First-principles data

rock-salt MgO with 4 Cd for Mg in 16 formula units, one quasi-random cell, stress-free, space group P1, pseudocubic axes a ≤ b ≤ c | DFT (LDA) (remark: the same calculation in PBEsol on the r2SCAN+rVV10 structure missed its lab check) | optical permittivity along a 3.76 | optical permittivity along b 3.77 | optical permittivity along c 3.87
rock-salt MgO with 1 Nb for Mg and 3 Li for Mg in 16 formula units, lowest arrangement found, stress-free, space group Fmm2, pseudocubic axes a ≤ b ≤ c | DFT-PBEsol (remark: the same calculation in PBEsol on the r2SCAN+rVV10 structure missed its lab check) | optical permittivity along a 3.49 | optical permittivity along b 3.49 | optical permittivity along c 3.49
anatase TiO2 with 1 Bi for Ti and 1 interstitial H in 16 formula units, lowest arrangement found, stress-free, space group Pm, the ideal anatase cell's axes a ≤ b | PBEsol on r²SCAN+rVV10 geometries (remark: this method missed its lab check) | optical permittivity along a 6.72 | optical permittivity along b 6.56 | optical permittivity along c 6.13